DFT results

PBEsol run on Pd5Mo (P-62m) finished: electrical resistivity at 300 K = 46 uOhm cm
SOGGA11-X run on wurtzite SiC, uniaxial strain ε = -0.5% along [11-20] finished: calculated VBM–CBM gap = 5.0 eV; vs lab value: unstrained SiC (2H, P63mc): band gap 3.3 eV (298 K, indirect, approximate)